Simulation summary

3C-SiC, magnesium diffusing interstitially, 2+ charge state / RPA+ on HSE06's orbitals (remark: this method missed its lab check) / E_mig for diffusion in three dimensions: 2.64 eV
hexagonal MnNbGe in P-62m, (10-10) slab, terminated by a half layer of Mn over Ge / r2SCAN / vacuum work function: 4.2 eV